{"compound": "(0 1 0)-oriented orthorhombic InGaAlAs3 surface", "space_group": "Imm2, orthorhombic", "system": "6.2 Å thick film", "method": "GGA-PBE", "ionization energy [eV]": 5.01}